Crystal	Symmetry	Method	Result
hexagonal AuSc₃N₂	P6₃/mmc, No. 194	DFT (r2SCAN)	field gradient Vzz (N) 0.13 ×10²¹ V/m²; field gradient's asymmetry (N) 0.00; quadrupole coupling size (N) 0.066 MHz; highest NQR line (N) 0.050 MHz
hexagonal Ti₄GaC₂P	P-6m2, No. 187	DFT (r2SCAN)	field gradient Vzz (Ga) -15.7 ×10²¹ V/m²; field gradient's asymmetry (Ga) 0.00; quadrupole coupling size (Ga) 64.8 MHz; highest NQR line (Ga) 32.4 MHz; field gradient Vzz (C) 0.24 ×10²¹ V/m²; field gradient's asymmetry (C) 0.00
Rb3Ca2PbF9	P-3m1	DFT (r2SCAN)	field gradient Vzz (Ca) 0.25 ×10²¹ V/m²; field gradient's asymmetry (Ca) 0.00; quadrupole coupling size (Ca) 0.243 MHz; highest NQR line (Ca) 0.052 MHz; field gradient Vzz (Pb) -2.89 ×10²¹ V/m²; field gradient's asymmetry (Pb) 0.00
triclinic C₂₈H₃₄N₈O₄Se₂	P-1, No. 2	r2SCAN+rVV10	field gradient Vzz (Se) -53.2 ×10²¹ V/m²; field gradient's asymmetry (Se) 0.57